According to HSE06, H in an interstitial position adjacent to Ti on the Si site in 4H-silicon carbide [P6<sub>3</sub>mc, #186] (most favourable atomic arrangement for each defect charge) (remark: not checked against measurements) has a ΔE<sub>f</sub> (q = +1, E<sub>F</sub> = E<sub>VBM</sub>) at a hydrostatic volume change ΔV/V<sub>0</sub> = -1.5% of 202 meV, a ΔE<sub>f</sub> (q = +1, E<sub>F</sub> = E<sub>VBM</sub>) at a hydrostatic volume change ΔV/V<sub>0</sub> = +1.5% of -202 meV, a strain-induced shift in formation energy under -2% in-plane biaxial strain on (001), q = +1, E<sub>F</sub> = E<sub>VBM</sub> of 706 meV, a strain-induced shift in formation energy under +2% in-plane biaxial strain on (001), q = +1, E<sub>F</sub> = E<sub>VBM</sub> of -483 meV, a formation enthalpy change of the defect in charge state +1 with uniaxial loading along [100] to -1% strain, preferred orientation, Fermi energy at the valence-band edge of 184 meV and a formation enthalpy change of the defect in charge state +1 with uniaxial loading along [100] to +1% strain, preferred orientation, Fermi energy at the valence-band edge of -87 meV.

According to HISS, W on the Hf site in hafnium oxide [Pca2<sub>1</sub>, #29] (spin state with total moment 0 μB for defect charge +2 and 1 μB for defect charge +1) (remark: this method missed its lab check) has an ε(2+/1+) − E<sub>v</sub> of 3.35 eV and an E<sub>c</sub> − ε(2+/1+) of 3.62 eV.

At the LAK on r2SCAN geometries level, Zn<sub>2</sub>SnO<sub>4</sub> (P<sub>4122</sub>), with 25% of Sn replaced by Ta (3.1 × 10^21 cm^-3) (periodic neutral impurities, r2SCAN lattice of the undoped host, spin-orbit coupling neglected) (remark: not checked against measurements; the mass is rough, as the band is strongly mixed) shows a band velocity renormalization v/v<sub>undoped</sub> at the Fermi surface (corrected for Brillouin-zone folding) of 0.77.

According to r2SCAN ΔSCF on r2SCAN+rVV10 geometries, a surface Ru atom (bonded to 2 H and 9 Ru, and to C of the adsorbate; 0.1 Å above the adsorbate-free surface's top heavy atom; one of 3 alike) beside intact adsorbed CF on Ru(0001) fully covered with fcc-site H (adsorption density 0.99 nm⁻²) (remark: its lab check passed, but had no case like this; at best metastable, as a reacted form is lower; a bond of the surface opens) has a Ru 3d5/2 BE (vs. E<sub>F</sub>, one-point calibration to experiment) of 279.79 eV, a Ru 3d5/2 relative binding energy (substrate line set to zero) of -0.20 eV, a Ru 3d5/2 CLS in the initial-state approximation, relative to the substrate peak of -0.22 eV and a Ru 3d5/2 final-state shift vs. the substrate line of 0.02 eV.

According to LAK on r2SCAN geometries, an O atom (bonded to 4 In; 3.22 Å from the defect) at interstitial H (charge -1; as a hydroxyl; nearest metals Zn at 2.4 Å, Zn at 2.4 Å, Zn at 2.5 Å, In at 2.5 Å and In at 3.1 Å) in amorphous In-Zn oxide (In:Zn = 5:1) (remark: such values missed their lab check; a learned potential made the glass; metals trap two of the electrons, and in HSE06 such forms are almost never as stable as charge +1; includes a lasting rearrangement of the glass) has a ¹⁷O quadrupole coupling constant (C_Q) of 1.28 MHz.

According to HSE06 on r2SCAN geometries, a Ga atom (neighbours O at 1.86, 1.87 and 1.91 Å; nearest metal Zn at 3.03 Å; 2.13 Å from the defect) with the most spin in its sphere at an O vacancy holding one H (charge 0; as H on metal; the missing O was bonded to 1 In, 1 Ga and 1 Zn; nearest metals Ga at 2.1 Å, Zn at 2.2 Å, In at 2.2 Å, Zn at 3.3 Å and Zn at 3.5 Å) in amorphous In-Ga-Zn oxide (In:Ga:Zn = 1:3:6) (remark: a learned potential made the glass; it may ionize in a larger cell; this form is never the stable one in HSE06) has a local s spin magnetization inside the PAW sphere of 0.201 electrons, a p-electron spin moment of the atom within its PAW sphere of 0.134 electrons and a d spin density integrated over the atom's PAW sphere of 0.001 electrons.

According to HSE06 on r2SCAN geometries, a Ga atom (bonded to 4 O; 3.22 Å from the defect) at an O vacancy (charge +2; the missing O was bonded to 3 Ga; nearest metals Ga at 2.2 Å, Ga at 2.6 Å, Ga at 2.6 Å, Ga at 3.1 Å and Ga at 3.2 Å) in a-In-Ga-O (cation ratio In:Ga = 1:2) (remark: such values missed their lab check; a learned potential made the glass; includes a lasting rearrangement of the glass) has a ⁷¹Ga QCC (C_Q) of 22.3 MHz.

At the r2SCAN level, a Zn atom (bonded to 4 O; 3.50 Å from the defect) at interstitial H (charge +1; as a hydroxyl; nearest metals Ga at 2.3 Å, Ga at 2.4 Å, Ga at 2.7 Å, Ga at 3.0 Å and Ga at 3.0 Å) in non-crystalline In–Ga–Zn oxide with [In]:[Ga]:[Zn] = 1:4:1 (remark: not checked against measurements; a learned potential made the glass; without the cell's charged background, about 0.2 eV higher per unit of positive charge; with the core hole its sign may differ) shows a Zn 1s BE shift (initial state only) vs. mean Zn BE of the defect-free film of 0.38 eV and a Zn 1s binding energy shift in the initial-state approximation, relative to the same atom without the defect of 0.05 eV.